DFT results

DD-RSH-CAM gives an interstitial copper atom in Si2ON2 (disilicon dinitride oxide) [Cmc21] (remark: a lower state may be missing; the carriers may be the host's own; a further charge may be stable; this method missed its lab check) a lowest stable charge of -1 e.

DD-RSH-CAM gives a ruthenium-for-molybdenum substitution in 3R-molybdenum disulfide (remark: a lower state may be missing) a lowest stable charge of -1 e.

HSE06 hybrid DFT gives an aluminum-for-silicon substitution in Si2CN4 (silicon carbodiimide nitride) [Aea2] (remark: a lower state may be missing; a further charge may be stable; not checked against measurements) a lowest stable charge of -1 e.

HSE06 hybrid DFT predicts that Rh on B's site in h-BN [P63/mmc] (remark: a charge may not be stable) has a lowest stable charge of -3 e.

HSE06 hybrid DFT gives an interstitial titanium atom in beta-silicon nitride (remark: a lower state may be missing; a charge may not be stable; the carriers may be the host's own; this method missed its lab check) a lowest stable charge of -4 e.

HSE06 hybrid DFT predicts that a lanthanum-for-tungsten substitution in 2H-tungsten diselenide (remark: a charge may not be stable; not checked against measurements) has a lowest stable charge of -3 e.

r2SCAN+rVV10 with HSE06 band edges predicts that interstitial Al in γ-InSe [R3m] (remark: a lower state may be missing; a further charge may be stable) has a lowest stable charge of 0.00 e.

r2SCAN with HSE06 band edges gives an interstitial ruthenium atom in rhombohedral yttrium oxyfluoride (remark: a lower state may be missing) a lowest stable charge of -2 e.

HSE06 hybrid DFT gives a molybdenum-for-lanthanum substitution in hexagonal lanthanum oxide [P-3m1] a lowest stable charge of -2 e.

HSE06 hybrid DFT predicts that palladium on a lattice site in diamond-cubic germanium [Fd-3m] (remark: a further charge may be stable; a charge may not be stable; this method missed its lab check) has a lowest stable charge of -2 e.

DD-RSH-CAM gives interstitial B in 1T-HfS2 [P-3m1] (remark: a lower state may be missing; this method missed its lab check) a lowest stable charge of 0.00 e.

HSE06 hybrid DFT gives a copper-for-zirconium substitution in ZrO2 (zirconia) [Pca21] (remark: this method missed its lab check) a lowest stable charge of -3 e.

r2SCAN with HSE06 band edges predicts that a hafnium-for-tantalum substitution in LiNbO3-type lithium tantalate (remark: this method missed its lab check) has a lowest stable charge of -1 e.

DD-RSH-CAM predicts that an aluminum-for-germanium substitution in α-germanium telluride [R3m] (remark: this method missed its lab check) has a lowest stable charge of -1 e.

DD-RSH-CAM predicts that an interstitial copper atom in alpha-tellurium dioxide [P41212] (remark: a lower state may be missing; this method missed its lab check) has a lowest stable charge of -1 e.

HSE06 hybrid DFT gives an interstitial fluorine atom in β-gallium oxide (remark: a lower state may be missing; this method missed its lab check) a lowest stable charge of -1 e.

DD-RSH-CAM gives an arsenic-for-indium substitution in indium antimonide-I (remark: this method missed its lab check) a lowest stable charge of 0.00 e.

r2SCAN with HSE06 band edges predicts that an interstitial silver atom in B-tantalum pentoxide (remark: a lower state may be missing) has a lowest stable charge of 0.00 e.

r2SCAN+rVV10 with HSE06 band edges gives a scandium-for-tungsten substitution in 2H-tungsten disulfide (remark: a charge may not be stable; this method missed its lab check) a lowest stable charge of -3 e.

DD-RSH-CAM gives a calcium-for-tin substitution in rutile tin dioxide [P42/mnm] a lowest stable charge of -2 e.

HSE06 hybrid DFT gives an interstitial titanium atom in 3C-gallium phosphide (remark: a lower state may be missing; this method missed its lab check) a lowest stable charge of 0.00 e.

r2SCAN with HSE06 band edges gives Ru on Ge's site in α-quartz GeO2 [P3121] a lowest stable charge of -2 e.

r2SCAN with HSE06 band edges gives interstitial Pd in cubic Y2O3 [Ia-3] (remark: a further charge may be stable; a lower state may be missing; a charge may not be stable; the carriers may be the host's own) a lowest stable charge of -3 e.

r2SCAN with HSE06 band edges gives Ta on Al's site in GaAl7N8 [Cm] (an ordered alloy, on the 4b site with 4 N neighbours at a mean 1.89 Å) (remark: a charge may not be stable) a lowest stable charge of -1 e.

r2SCAN with HSE06 band edges predicts that an arsenic-for-aluminum substitution in YAl3N4 [Cm] (atomically ordered alloy, substitution at the 2a Wyckoff site, 4 neighbouring N atoms, average site–N distance 1.96 Å) (remark: a charge may not be stable) has a lowest stable charge of -3 e.

r2SCAN with HSE06 band edges gives an arsenic-for-barium substitution in tetragonal barium titanate [P4mm] (remark: the perfect host is probably unstable at 0 K; a further charge may be stable) a lowest stable charge of 0.00 e.

HSE06 hybrid DFT predicts that a lanthanum-for-silicon substitution in zinc blende silicon carbide (remark: a further charge may be stable; not checked against measurements) has a lowest stable charge of -1 e.

r2SCAN with HSE06 band edges gives interstitial Mo in zinc-blende AlP [F-43m] (remark: a lower state may be missing) a lowest stable charge of 0.00 e.

r2SCAN with HSE06 band edges gives a calcium-for-silicon substitution in GeSi3 [P-4m2] (ordered alloy, Wyckoff position 2g with 2 Si and 2 Ge neighbors at an average distance of 2.38 Å) (remark: a charge may not be stable; a further charge may be stable; this method missed its lab check) a lowest stable charge of -2 e.

HSE06 hybrid DFT predicts that a hydrogen-for-phosphorus substitution in cubic boron phosphide has a lowest stable charge of -1 e.

DD-RSH-CAM predicts that In on B's site in Al7BN8 [Cm] (an ordered alloy) (remark: the carriers may be the host's own; a charge may not be stable) has a lowest stable charge of -2 e.

HSE06 hybrid DFT gives interstitial Ni in alpha-GeSe [Pnma] (remark: a lower state may be missing; a further charge may be stable; this method missed its lab check) a lowest stable charge of 0.00 e.